DFT results

We ran r²SCAN on Al3P2As [Immm] and found that its calculated density is 3.603 g/cm³, its average nearest-neighbor distance ⟨dNN⟩ is 2.509 Å, its lattice parameter along the a axis is 3.592 Å, its length of lattice vector b is 5.119 Å, its unit-cell edge length c is 10.92 Å and its Al-site bond length averaged over the 6 nearest neighbours is 2.559 Å.
We ran r²SCAN on the W-Ru compound WRu8 [I4/mmm] and found that its calculated density is 13.25 g/cm³, its average nearest-neighbor distance ⟨dNN⟩ is 2.672 Å, its lattice parameter along the a axis is 8.088 Å, its unit-cell edge length c is 3.801 Å and its Ru-site bond length averaged over the 12 nearest neighbours is 2.692 Å.
We ran PBEsol on the Ag-Sn compound Ag4Sn [R-3m] and found that its calculated density is 9.963 g/cm³, its average nearest-neighbor distance ⟨dNN⟩ is 2.871 Å, its lattice parameter along the a axis is 3.001 Å, its unit-cell edge length c is 35.28 Å and its mean distance between the Ag site and its first-shell neighbors is 2.928 Å. Measurements on Ag4Sn (Mg type (hP2), P63/mmc) find a density of 10 g/cm³.
We ran r²SCAN on hafnium gallium arsenide (Hf6GaAs2) [P3] and found that its calculated density is 12.41 g/cm³, its average nearest-neighbor distance ⟨dNN⟩ is 2.751 Å, its lattice parameter along the a axis is 7.281 Å, its unit-cell edge length c is 7.522 Å and its Ga-site bond length averaged over the 9 nearest neighbours is 2.799 Å.
We ran r2SCAN+rVV10 on SnSTe [P-6m2] and found that its calculated density is 5.805 g/cm³, its average nearest-neighbor distance ⟨dNN⟩ is 2.843 Å, its lattice parameter along the a axis is 3.653 Å, its unit-cell edge length c is 13.78 Å and its Sn-site bond length averaged over the 6 nearest neighbours is 2.843 Å.
We ran rev-vdW-DF2 on LaBr3 [Cmcm] and found that its calculated density is 5.131 g/cm³, its average nearest-neighbor distance ⟨dNN⟩ is 3.023 Å, its lattice parameter along the a axis is 4.244 Å, its length of lattice vector b is 12.49 Å, its unit-cell edge length c is 9.248 Å and its La-site bond length averaged over the 8 nearest neighbours is 3.072 Å. Measurements on LaBr3 (P63/m) find a density of 5.07 g/cm³ (given as specific gravity).
We ran HSE06 on AuAlO2 [Pna21] and found that its calculated density is 7.631 g/cm³, its average nearest-neighbor distance ⟨dNN⟩ is 1.843 Å, its lattice parameter along the a axis is 6.024 Å, its length of lattice vector b is 6.398 Å, its unit-cell edge length c is 5.780 Å and its Au-site bond length averaged over the 4 nearest neighbours is 2.463 Å.
When tantalum tungsten carbide (TaWC2) [Imm2] is calculated with r²SCAN, the calculated density is 14.77 g/cm³, the average nearest-neighbor distance ⟨dNN⟩ is 2.209 Å, the lattice parameter along the a axis is 2.969 Å, the length of lattice vector b is 11.42 Å, the unit-cell edge length c is 5.158 Å and the C-site bond length averaged over the 6 nearest neighbours is 2.233 Å.
We ran r²SCAN on sodium actinium iron selenide (NaAc2FeSe6) [Fm-3m] and found that its calculated density is 6.654 g/cm³, its average nearest-neighbor distance ⟨dNN⟩ is 2.645 Å, its lattice parameter along the a axis is 10.02 Å and its mean distance between the Se site and its first-shell neighbors is 2.393 Å.
We ran r²SCAN on yttrium scandium indium nitride (Y2ScInN4) [I-4m2] and found that its calculated density is 6.081 g/cm³, its average nearest-neighbor distance ⟨dNN⟩ is 2.326 Å, its lattice parameter along the a axis is 4.775 Å, its unit-cell edge length c is 9.428 Å and its In-site bond length averaged over the 2 nearest neighbours is 2.358 Å.
When the Ti-Ag-Al compound TiAgAl [P6_3/mmc] is calculated with PBEsol, the calculated density is 6.261 g/cm³, the average nearest-neighbor distance ⟨dNN⟩ is 2.655 Å, the lattice parameter along the a axis is 4.439 Å, the unit-cell edge length c is 5.679 Å and the Ag-site bond length averaged over the 11 nearest neighbours is 2.813 Å.
We ran r²SCAN on Zn3N2 (zinc nitride) [R-3c] and found that its calculated density is 6.583 g/cm³, its average nearest-neighbor distance ⟨dNN⟩ is 2.015 Å, its lattice parameter along the a axis is 5.279 Å and its Zn-site bond length averaged over the 4 nearest neighbours is 2.114 Å. In the lab, Zn3N2 (cubic, Ia-3) shows a density of 6.4 g/cm³ (X-ray).
We ran PBEsol on Hf2SiGe [Pmc2_1] and found that its calculated density is 10.96 g/cm³, its average nearest-neighbor distance ⟨dNN⟩ is 2.617 Å, its lattice parameter along the a axis is 3.832 Å, its length of lattice vector b is 5.260 Å, its unit-cell edge length c is 6.878 Å and its Hf-site bond length averaged over the 7 nearest neighbours is 2.762 Å.
When Nb3CoBi [P21/m] is calculated with r²SCAN, the calculated density is 9.765 g/cm³, the average nearest-neighbor distance ⟨dNN⟩ is 2.541 Å, the lattice parameter along the a axis is 7.352 Å, the length of lattice vector b is 3.689 Å, the unit-cell edge length c is 7.534 Å and the lattice angle β of the conventional cell is 114.5 degrees.
When the Sr-Ir-Cu compound Sr2IrCu [R3m] is calculated with r²SCAN, the calculated density is 5.739 g/cm³, the average nearest-neighbor distance ⟨dNN⟩ is 2.807 Å, the lattice parameter along the a axis is 4.277 Å, the unit-cell edge length c is 23.61 Å and the Cu-site bond length averaged over the 3 nearest neighbours is 2.470 Å.
We ran PBEsol on cesium gold bromide (CsAu2Br3) [Cmcm] and found that its calculated density is 6.629 g/cm³, its average nearest-neighbor distance ⟨dNN⟩ is 2.791 Å, its lattice parameter along the a axis is 10.60 Å, its unit-cell edge length c is 5.549 Å and its Au-site bond length averaged over the 6 nearest neighbours is 2.770 Å.
When CuSn2 [Fm-3m] is calculated with r²SCAN, the calculated density is 7.529 g/cm³, the average nearest-neighbor distance ⟨dNN⟩ is 2.783 Å, the lattice parameter along the a axis is 6.427 Å and the Cu-site bond length averaged over the 8 nearest neighbours is 2.783 Å.
We ran r2SCAN+D3(BJ) on C2N4O4Te3 [C2/c] and found that its calculated density is 3.837 g/cm³, its average nearest-neighbor distance ⟨dNN⟩ is 1.515 Å, its lattice parameter along the a axis is 14.13 Å, its length of lattice vector b is 9.106 Å, its unit-cell edge length c is 8.749 Å and its lattice angle β of the conventional cell is 125.9 degrees.
When TaNb2C [Cmmm] is calculated with PBEsol, the calculated density is 10.57 g/cm³, the average nearest-neighbor distance ⟨dNN⟩ is 2.159 Å, the lattice parameter along the a axis is 4.589 Å, the length of lattice vector b is 8.752 Å, the unit-cell edge length c is 2.963 Å and the Nb-site bond length averaged over the 2 nearest neighbours is 2.113 Å.
We ran r²SCAN on Sr4Sb2S [I4/mmm] and found that its calculated density is 4.020 g/cm³, its average nearest-neighbor distance ⟨dNN⟩ is 2.984 Å, its lattice parameter along the a axis is 5.468 Å, its unit-cell edge length c is 17.30 Å and its Sr-site bond length averaged over the 2 nearest neighbours is 2.953 Å.
We ran PBEsol on the Zr-Mn-Ga-Pb compound ZrMn6GaPb5 [P-6m2] (remark: not the ground state) and found that its calculated density is 11.19 g/cm³, its average nearest-neighbor distance ⟨dNN⟩ is 2.708 Å, its lattice parameter along the a axis is 5.403 Å, its unit-cell edge length c is 8.963 Å and its mean distance between the Pb site and its first-shell neighbors is 2.791 Å.
We ran PBEsol on rubidium plutonium chloride (Rb2PuCl6) [P-3m1] and found that its calculated density is 3.909 g/cm³, its average nearest-neighbor distance ⟨dNN⟩ is 2.785 Å, its lattice parameter along the a axis is 7.234 Å, its unit-cell edge length c is 5.883 Å and its Rb-site bond length averaged over the 12 nearest neighbours is 3.598 Å.
We ran r²SCAN on Sn6S2SeTe3 [Pmmm] and found that its calculated density is 5.880 g/cm³, its average nearest-neighbor distance ⟨dNN⟩ is 3.059 Å, its lattice parameter along the a axis is 4.348 Å, its length of lattice vector b is 6.159 Å, its unit-cell edge length c is 13.06 Å and its Sn-site bond length averaged over the 6 nearest neighbours is 3.078 Å.
We ran r²SCAN on barium lead zirconium oxide (BaPbZr2O6) [Amm2] and found that its calculated density is 7.001 g/cm³, its average nearest-neighbor distance ⟨dNN⟩ is 2.184 Å, its lattice parameter along the a axis is 4.180 Å, its length of lattice vector b is 8.399 Å, its unit-cell edge length c is 8.416 Å and its Zr-site bond length averaged over the 5 nearest neighbours is 2.093 Å.
When copper beryllium selenide (CuBeSe2) [I-42d] is calculated with r²SCAN, the calculated density is 5.114 g/cm³, the average nearest-neighbor distance ⟨dNN⟩ is 2.267 Å, the lattice parameter along the a axis is 5.361 Å, the unit-cell edge length c is 10.41 Å and the Cu-site bond length averaged over the 4 nearest neighbours is 2.371 Å.
When vanadium titanium tantalum boride (VTiTaB3) [Imm2] is calculated with r²SCAN, the calculated density is 7.748 g/cm³, the average nearest-neighbor distance ⟨dNN⟩ is 2.203 Å, the lattice parameter along the a axis is 3.162 Å, the length of lattice vector b is 4.478 Å, the unit-cell edge length c is 9.450 Å and the B-site bond length averaged over the 6 nearest neighbours is 2.235 Å.
When cesium indium bismuth bromide (Cs2InBiBr6) [Fm-3m] (-1% biaxial strain in the (001) plane) is calculated with HSE06, the calculated density is 4.279 g/cm³, the average nearest-neighbor distance ⟨dNN⟩ is 3.135 Å, the shortest bond length from Bi to its first coordination sphere is 2.848 Å, the maximum first-shell bond length around bismuth is 2.863 Å and the out-of-plane strain normal to (001) is 0.251 %.
When gallium tin bismuth arsenide (Ga2Sn4BiAs) [Aem2] is calculated with PBEsol, the calculated density is 5.986 g/cm³, the average nearest-neighbor distance ⟨dNN⟩ is 2.682 Å, the lattice parameter along the a axis is 8.912 Å, the length of lattice vector b is 8.877 Å and the unit-cell edge length c is 12.60 Å.
When PdGeTe4 [P2/m] is calculated with r2SCAN+D3(BJ), the calculated density is 7.217 g/cm³, the average nearest-neighbor distance ⟨dNN⟩ is 2.717 Å, the lattice parameter along the a axis is 6.433 Å, the length of lattice vector b is 4.023 Å, the unit-cell edge length c is 6.740 Å and the lattice angle β of the conventional cell is 114.6 degrees.
We ran HSE06 on lead strontium calcium sulfide (Pb2SrCaS4) [P2/m] and found that its calculated density is 5.324 g/cm³, its average nearest-neighbor distance ⟨dNN⟩ is 2.937 Å, its lattice parameter along the a axis is 7.252 Å, its length of lattice vector b is 4.187 Å, its unit-cell edge length c is 7.296 Å and its lattice angle β of the conventional cell is 109.3 degrees.
When the Nb-V-Rh compound NbV4Rh [F-43m] (+3% uniaxial strain along [001]) is calculated with r²SCAN, the calculated density is 7.707 g/cm³, the average nearest-neighbor distance ⟨dNN⟩ is 2.586 Å, the shortest bond length from Rh to its first coordination sphere is 2.878 Å, the maximum first-shell bond length around rhodium is 3.036 Å and the strain averaged over the two transverse directions is -1.033 %.
We ran r2SCAN+D3(BJ) on hafnium titanium telluride (HfTi2Te6) [P-31c] and found that its calculated density is 6.830 g/cm³, its average nearest-neighbor distance ⟨dNN⟩ is 2.787 Å, its lattice parameter along the a axis is 6.661 Å and its unit-cell edge length c is 13.16 Å.